We ran LAK on the Ti-Mo-Co compound TiMoCo$_6$ (space group P$\bar{6}$m2) and found that its density of states within about 0.2 eV of the Fermi energy is 0.724 states/eV per atom. When Cd2Hg2SeTe3 (space group Ima2) is calculated with DFT-LDA (remark: doubtful: it includes the strain energy of another functional's geometry), the formation energy per atom is -0.21 eV atom⁻¹. When the Ag-Sn compound Ag$_8$Sn (space group I4/mmm) is calculated with DFT (PBEsol), the computed electronic band gap is 0.00 eV. When xenon tetrafluoride (space group I4/m) (under an applied pressure of 8 GPa) is calculated with HSE06+D3, the computed smallest direct gap is 4.895 eV. When Au7AgCoSn3 (space group Imm2) is calculated with HISS (remark: doubtful), the density of states within about 0.4 eV of the Fermi energy is 0.256 states/eV per atom and the spin polarisation near the Fermi level is -6.05 %. We ran PET-OMat-S (machine-learned potential) on CaCoNiGe$_2$ (calcium cobalt nickel germanide) (space group I$\bar{4}$m2) (-1% (001) biaxial strain) and found that its volume is 16.4 Å3/atom. When a sheet of HfSn$_2$S$_6$ (hafnium tin sulfide) (strained +2.4% along both in-plane axes) is calculated with HSE06@PBE, the CBM depth below vacuum is 5.44 eV. We ran HSE06 hybrid DFT on Hg2Cd3S3Se2 (space group Imm2) and found that its density is 6.081 g/cm3, its average nearest-neighbor distance is 2.590 Å, its a-axis lattice constant is 4.252 Å, its b-axis lattice constant is 4.252 Å, its c-axis length is 29.99 Å and its average Hg-site bond length (4 nearest neighbors) is 2.598 Å. We ran DFT (PBEsol) on Nb6MoPd (space group Pmmm) and found that its density of states within about 0.4 eV of the Fermi energy is 0.836 states/eV per atom and its E − E(I4/mmm ordering) is -23.58 meV per atom. We ran rev-vdW-DF2 on TiSnPtS$_6$ (titanium tin platinum sulfide) (space group Cm) and found that its volume is 20.2 Å3/atom. We ran LAK on chalcopyrite CdSiAs2 (space group I-42d) and found that its computed electronic band gap is 1.51 eV. In experiments on it, the band gap is 1.55 eV (chalcopyrite, at Γ). We ran PBEsol+DMFT on MnTa2Se4 (space group C2/m) and found that its highest long-lived on-site d-electron moment in the paramagnetic (PM) phase is 4.079 μ_B and its maximum equal-time d-shell moment is 4.155 μ_B. When rhodium pernitride (space group Pnnm) (uniaxial strain ∥ [010]: +1.6%, transverse dimensions constant) is calculated with r2SCAN meta-GGA, the average nearest-neighbor distance is 1.571 Å, the minimum first-shell distance around N is 1.303 Å and the longest N–X distance (X = first-shell neighbor) is 1.303 Å. When Si$_3$H$_{10}$Cl$_2$N$_2$O$_4$ (space group P$\bar{1}$) is calculated with rVV10, the G$_{Hill}$ is 3.95 GPa, the Hill-averaged Young's modulus is 10.97 GPa and the Poisson's ratio (Voigt–Reuss–Hill average) is 0.388. When Zr4SiN5 (space group R-3m) (at 6 GPa) is calculated with optPBE-vdW, the density of states within about 0.2 eV of the Fermi energy is 0.355 states/eV per atom. We ran HSE06 hybrid DFT on the Pt-Ag-Cu compound Pt$_3$AgCu$_4$ (space group Pmm2) (-3% axial strain in the [010] direction) and found that its computed electronic band gap is 0.00 eV. When K$_2$Au$_2$TiSe$_4$ (potassium gold titanium selenide) (space group C222) is calculated with HSE06 hybrid DFT, the strong optical absorption onset E$_{onset}$ at 10 μm⁻¹ is 2.627 eV, the spectral reflectance at 589 nm is 22.62 %, the refractive index at 589 nm is 2.814, the optical constant k at λ = 589 nm is 0.005, the refractive index at 193 nm is 1.931 and the optical constant k at λ = 193 nm is 1.201. We ran r2SCAN meta-GGA on ordered InAs$_{0.25}$Sb$_{0.75}$ (space group Fmm2) and found that its volume is 33.5 Å3/atom. We ran r2SCAN+D3(BJ) on FeN$_3$O$_3$Br (space group P6$_3$mc) (under an applied pressure of 2 GPa) (remark: doubtful) and found that its electron effective mass is 4.96 m0. We ran HSE06+D3(BJ) on C4H8N10O8 (space group P-1) (at 1.5 GPa) (remark: doubtful) and found that its electron effective mass is 3.92 m0. We ran evGW0@r2SCAN on Na$_2$H$_4$ScO$_4$Cl (space group P4/nmm) (in the Na$_2$H$_4$AlO$_4$Cl lattice) and found that its computed smallest direct gap is 7.785 eV. We ran r2SCAN meta-GGA on ordered Al$_{0.6}$Ga$_{0.4}$N (space group I$\bar{4}$m2) and found that its transverse acoustic velocity v$_T$ in polycrystalline form is 5.247 km s⁻¹ and its Θ$_D$ (elastic) is 784.4 K. When antimony oxybromide (space group P4/nmm) (+1.5% (001) biaxial strain) is calculated with r2SCAN+D3(BJ), the computed smallest direct gap is 2.108 eV. When HfRuCl$_6$ (hafnium ruthenium chloride) (space group P$\bar{3}$1m) is calculated with r2SCAN meta-GGA (remark: doubtful: it includes the strain energy of another functional's geometry), the formation energy per atom is -1.55 eV atom⁻¹.